First-principles data

Task: estimate the GGA-PBEsol result for NaAg3ZrSeS3 in R3m.
Answer: calculated bandgap energy 1.24 eV

Task: estimate the HSE12 result for the Zn$_{\mathrm{Al}}$ defect (site 2 of 2) in TaCo$_{4}$Al$_{3}$ in I4/mmm, #139 (1/12 substitution).
Answer: density of electronic states g(E) within roughly 0.4 eV on either side of the Fermi level 0.283 states/eV per atom and max. atomic spin moment m$_{s}$ 1.319 μB

Q: What does HSE12 give for Ni$_{2}$V$_{2}$O$_{7}$ in C2/m, #12?
A: The calculated bandgap energy is 3.53 eV.

Task: estimate the r2SCAN meta-GGA result for the (100) surface of WMo2Ge6 in Fmmm (9.3 Å film).
Answer: calculated bandgap energy 0.00 eV